Simulation summary

| Compound | Symmetry | Case | Theory | Result |
|---|---|---|---|---|
| LaCrCl2F4 | I4/mmm, No. 139 | (001) biaxial strain, ε = +2% | PBEsol | volume 23.2 Å3/atom |
| niobium molybdenum titanium oxide NbMoTi2O8 | C222, No. 21 | (001) biaxial strain, ε = -4.5% | HSE06 | magnetization M 0.25 Bohr magnetons per atom |
| cesium niobium oxide Cs3NbO4 | I-42m, No. 121 | in the unit cell of Rb3NbO4 | r2SCAN | direction-averaged hole mass m_h (harmonic mean) 1.961 mₑ |
| HfNb3Pt8 intermetallic | Immm, No. 71 | - | HSE06 | volume 16.3 Å3/atom |